Computed values

4H-SiC, (P(Si)–P(C)) defect complex, at the h site of C and the k site of Si, spin moment 0 μB in charge state +2 and 1 μB in charge state +1 by HISS (remark: one charge is never the lowest (negative U); the pair isn't bound at some charges; from an extrapolated curve; such values missed their lab check) → relaxation energy in charge state +1, from the equilibrium geometry of charge state +2 0.52 eV, Huang–Rhys factor for lattice relaxation after the charge-state change +2 → +1, evaluated in charge state +1 10